Calculated properties

formula, functional, oxygen adsorption energy for the coverage step from 1/2 to 1 ML [eV], surface–subsurface layer swap energy with adsorbed O [eV/atom]
-1.3%-strained Al/Ru/Os(0001) surface (one Al layer) with adsorbed oxygen, the mean of r2SCAN and BEEF-vdW, -4.54, 1.4